Simulation summary

Formula, Space group, Case, Method, Remark, Result
MoTaN2, P-3m1, -, PET-OMAD-S (machine-learned potential), -, average volume per atom 10.2 Å^3/atom
HfSnS4, P-3m1, -0.8% uniaxial strain along [11-20], r2SCAN meta-GGA, -, calculated lowest direct bandgap 2.004 eV
CrMoN2, P-3m1, P-3m1 order with 62% unlike pairs, WC, doubtful: it includes the strain energy of another functional's geometry, energy relative to the Cm ordering 1.001 meV per atom
W3Ti, Ama2, -, GGA-PBEsol, -, electronic density of states near the Fermi level (within about 0.2 eV) 0.864 states/eV per atom